Calculated properties

When zinc blende CdS (+4.5% shear strain between [001] and [110]) is calculated with PBEsol, the lowest optical phonon at the zone centre (negative if imaginary) is 231.5 cm⁻¹.

When SrOs2O6 (space group P-31m, trigonal) (+1% biaxial strain in the (0001) plane) is calculated with r2SCAN-L, the volume is 14.2 Å³/atom.

When Ba2ScAsO6 (space group Fm-3m, cubic) is calculated with SevenNet-0 (machine-learned potential), the volume is 13.3 Å³/atom.

We ran rev-vdW-DF2 on HfAl7 (space group Fm-3m, cubic) (on the lattice of HfGa7) and found that its density of states within about 0.2 eV of the Fermi level is 0.544 states/eV per atom.

We ran revTPSS on NbFeP (space group F-43m, cubic) and found that its hole mass (harmonic mean over directions) is 0.882 m_e.

We ran PBEsol on FeC2 (space group Pnnm, orthorhombic) (on the lattice of FeN2) and found that its mean distance to the nearest neighbour is 1.515 Å and its mean distance from the C site to its first shell of neighbours is 1.344 Å.

When YPd2Al3 (space group P6/mmm) (-1.5% biaxial strain in the (10-10) plane) is calculated with r2SCAN, the lowest optical phonon at the zone centre (negative if imaginary) is 129.7 cm⁻¹.

We ran HSE06 on CsSbCl6 (space group R-3, rhombohedral) (+2.4% biaxial strain in the (0001) plane, other dimensions held) and found that its computed smallest direct gap is 3.394 eV.